DFT results

RPBE//r2SCAN+rVV10 predicts that the etch step (*Ge)(*GeH)2Ge• + BCl3(g) → (*Ge)(*GeH)2GeCl + BCl2(g) (the dangling bond taking Cl from BCl3) on hydrogen-terminated germanium (110) with one Ge-H bond per top-layer atom (1.36 nm² surface cell) (remark: r2SCAN+rVV10 missed its lab check on barriers; semilocal DFT tends to lower or remove radicals' barriers; the product is barely a minimum) has an energy barrier for the back reaction from the adsorbed product complex of 0.01 eV.